Calculated properties

HSE06 predicts that a (100)-oriented surface of TaMo₆ [I4/mmm] (7.9 Å film) (remark: doubtful: it includes the strain energy of another functional's geometry) has a surface energy of 3.83 J/m2.
r²SCAN+rVV10+SOC gives the (110) surface of TiPd2In [Fm-3m] (11.2 Å film) a density of states within about 0.2 eV of the Fermi energy of 0.766 states/eV per atom.
PET-OMat-S (machine-learned potential) gives EuCu2Si2 [I4/mmm] an average volume per atom of 16.7 Å³ per atom.
MS0 gives a strontium-on-hafnium substitution in cotunnite HfO₂ (1 in 16) a theoretical largest energy gap near the Fermi level of 2.781 eV and a theoretical energy gap between occupied and unoccupied states of 0.932 eV. When undoped HfO2 (phase not stated) is measured, the band gap is 5.65 eV (300 K).